First-principles data

At the r2SCAN+rVV10//rev-vdW-DF2 level, CH2CN adsorbed on W(110) (remark: the same calculation in rev-vdW-DF2 missed its lab check) shows an E_f [CH₄(g)/NH₃(g)/H₂(g) reference] of 1.07 eV. At the PBEsol ΔSCF on r2SCAN+rVV10 geometries level, an O atom (in C2H8AlHfO3; bonded to H, Al and Hf) of the adsorbed product of the step Hf-O-H* + AlMe3 → Hf-O-AlMe2* + CH4 (earlier: HfCl4 binds at O-H and loses Cl as HCl, then H2O replaces the grafted group's Cl with OH, releasing HCl (three times)) on α-cristobalite SiO2(101) with 4.9 single silanols per nm² (coverage 0.61 per nm²) (remark: its lab check passed, but had no case like this; the product may have lower forms) shows an O 1s BE (vs. E_vac of the adsorbate-free surface, one-point calibration to experiment) of 538.79 eV and a ΔEB(O 1s) relative to the substrate line of 0.85 eV. At the r2SCAN+rVV10 level, free-standing monolayer h-BN hosting C at one B site beside one missing N atom (remark: an unsure charge correction; such values missed their lab check) shows a double acceptor level (-1/-2) above Ev of 5.62 eV and a Fermi-level position of the -1/-2 charge-state transition, with the vacuum level as zero of -0.42 eV. At the r2SCAN level, the Ag_Si defect in beta-silicon nitride (net spin 2 μB at charge -1 and 1 μB at charge -2) (remark: from an extrapolated curve; such barriers missed their lab check, and real ones can be far lower) shows a classical h⁺ capture barrier (CCD curve crossing, q_initial = -2) of 0.57 eV. According to RPBE on rescaled rev-vdW-DF2 geometries, W in place of one Mo atom 2.3 Å below the stepped Mo(321) surface (remark: the same calculation in rev-vdW-DF2 missed its lab check on pure metals) has an energy to replace one molybdenum atom with tungsten using the elemental solids as reservoirs of 0.00 eV and a segregation energy relative to the equivalent site 4.0 Å below the surface (negative if this site is favored) of -0.01 eV. According to transition-state theory on HSE06-D3(BJ)//r2SCAN+rVV10, the reaction SiH3Cl → SiH3* + Cl* on bare Ge(100), with buckled dimers (p(2×2)) (1.28 nm² cell, gas at 10 Pa) (remark: r2SCAN+rVV10 missed its lab check on sticking probabilities; a lower path may exist) has an Arrhenius activation energy of the reaction from the adsorbed state at 250 °C of 0.25 eV, a log10 of the surface reaction rate constant relative to the adsorbed state, k in s⁻¹, T = 250 °C of 9.0, a common logarithm of the rate coefficient for the reverse process (per second) at 250 °C of 0.5 and a log10 of the site-normalised forward rate (s⁻¹) at 250 °C, reverse step neglected of 2.8. According to r2SCAN + T-matrix and Boltzmann transport, the W_Ga defect in beta-gallium oxide (C2/m) (octahedral Ga site, charge +3, no free-carrier scattering, 1e20 defects/cm³) (remark: this method missed its lab check on dopants that give free carriers; the defect's scattering is probably a little low; the change in the bonds probably reaches beyond the atoms calculated; the longest shear waves are probably too slow) has an average inverse relaxation time for phonon-defect scattering at 1 THz (force-constant change ΔK only) of 15 ns⁻¹. According to HSE06 on r2SCAN geometries, an In atom (neighbours O at 2.06, 2.10, 2.20 and 2.28 Å; H at 1.80 Å; nearest metal Zn at 2.97 Å; 1.8 Å from the defect) at an O vacancy holding one H (charge +1; as H on metal; the missing O was bonded to 2 In and 2 Zn; nearest metals Zn at 2.0 Å, In at 2.3 Å, Zn at 2.4 Å, In at 2.5 Å and Zn at 2.9 Å) in amorphous phase of In-Ga-Zn-O with 5:1:6 cation stoichiometry (remark: such values missed their lab check, which had only other elements; a learned potential made the glass) has a QCC C_Q for In-115 of -235 MHz and a ηQ of 0.41. At the r2SCAN level, a Va_Ir-Al_Ir pair in fcc iridium (in the lowest form on its migration path) (remark: the same calculation in PBEsol missed its lab check) shows a trace of the relaxation volume tensor of -5.6 Å3. At the ωB97M-V//ωB97X-D3(BJ) level, gaseous SnH(SiH3) (name: hydrido(silyl)tin) shows an E(cation//rearranged cation) − E(cation//neutral) of -1.11 eV and an energy change of the anion on relaxation from the neutral geometry of -0.08 eV. At the a collision-limit estimate on ωB97M(2)//PBE0-D3(BJ) level, the gas-phase reaction MoCl2(OiPr)3 → MoCl(OiPr)3 + Cl (remark: not checked against measurements) shows a log10 of an upper bound on the high-pressure rate constant in s⁻¹ at 200 °C of -16.0, a log10 of an upper bound on the high-pressure rate constant in s⁻¹ at 300 °C of -10.3 and a log10 of an upper bound on the high-pressure rate constant in s⁻¹ at 400 °C of -6.3. According to r2SCAN-D4//PBE0-D3(BJ), the gas-phase reaction AlMe2(acac) → AlMe(acac) + Me (acac: acetylacetonato) (remark: not checked against measurements) has a bond dissociation enthalpy at 298 K of 341.3 kJ mol⁻¹. According to ωB97M-V//ωB97X-D3(BJ), the Al(CF₃)⁺ + CF₃ + 2e⁻ channel in electron ionization of gas-phase Al(CF₃)₂ (remark: not checked against measurements) has a thermochemical onset at 0 K of 10.15 eV. At the ωB97M-V/SMD//B3LYP-D4 level, the intermediate in the aqueous cleavage of the Ge-Ge bond of GeH2(GeH3)-GeH3 (a cluster model of germanium) by F⁻ (3 further explicit waters, etchant at 1 mol/L, direct path with no adduct; at this point: with the bond broken and a new group on the center) shows a Wiberg bond order (WBO) of the germanium–germanium bond to the leaving group of 0.07, an intrinsic atomic orbital partial charge on the central germanium atom of 0.67 e, an IAO charge q(Ge) of the leaving atom of -0.33 e and a Ge–F Wiberg index for the newly created bond of 0.49. At the optB88-vdW//rev-vdW-DF2 level, the reaction Al(EtCp)* → Al* + (EtCp)* on Al/Ir-terminated IrAl(110) (remark: this method puts whole depositions too far uphill) shows a surface reaction energy ΔE, each adsorbate in its own cell of 0.61 eV. According to rev-vdW-DF2, c-[CCHCH₂CH(O)CHCH]* + O* → c-[CCHCHCH(O)CHCH]* + OH* on Ru(101̄5) (remark: not checked against measurements) has a surface reaction energy ΔE, each adsorbate in its own cell of -0.20 eV.